We ran DFT (LDA) on Hf$_{4}$Zr$_{3}$Mn (Pmm2, No. 25) (+2.25% shear strain between [001] and [010]) and found that its calculated band gap is 0.00 eV.
When Ba$_{2}$TiRuO$_{6}$ (P4/mmm, No. 123) (-1% biaxial strain in the (001) plane) is calculated with PET-OMat-S (machine-learned potential), the volume per atom is 13.0 A^3/atom.
We ran DFT-r2SCAN on AlInAsSb (Pmm2, No. 25) (on the lattice of AlInPSb) and found that its calculated direct gap E$_{g}$,dir is 0.749 eV.
We ran DFT-r2SCAN on B1 InSb (+0.5% uniaxial strain along [111]) and found that its E$_{strain}$ is 0.012 meV atom⁻¹ and its σ (uniaxial, tension positive) is 0.071 GPa.